DFT results

- Sc2S3 (Cm): r2SCAN+rVV10 volume per atom 21.1 Å³/atom
- HfZrSi (P4/mbm): DFT-r2SCAN calculated band gap 0.00 eV
- LiTa5O13 (Pmc21), no spin: DFT-r2SCAN formation energy -3.04 eV per atom
- Al2BiSb (P-4m2): DFT-r2SCAN calculated band gap 0.99 eV
- AgHfF7 (P21): r2SCAN+rVV10 ρ_calc 6.10 g/cm^3, energy relative to competing phases 99 meV atom⁻¹, cohesive energy 4.50 eV per atom
- MnPtI4 (P42/mcm), (100) slab: r2SCAN+U+rVV10 γ_surf 0.06 J m⁻²
- NiP2 (Pnnm), (101) slab, slab: large: the study of adsorption in HSE06+D4 (starting from r2SCAN's structures) HSE06-D4 adsorption energy of COOH -0.72 eV, HSE06-D4 adsorption energy of HCOO -0.89 eV, HSE06+D4 adsorption energy difference (COOH minus HCOO) 0.17 eV
- BaYCuSe3 (P21/m): DFT-r2SCAN r2SCAN electronic dielectric constant 6.34
- Cs11La13N2Se3S20 (Pm): DFT-HSE06 calculated band gap 2.04 eV
- CsPt50 (I4/m): DFT-r2SCAN formation energy 0.10 eV per atom
- Fe3Pd5 (Cmmm): DFT-r2SCAN maximum atomic magnetic moment μ_max 3.43 Bohr magnetons, spontaneous magnetization 1.20 T, abs(P(E_F)) 56 %, FM stabilisation energy against the most favourable competing order 25 meV per magnetic atom
- BaPrAlTiO6 (P4mm), (110) slab: DFT-r2SCAN γ_surf 1.31 J m⁻²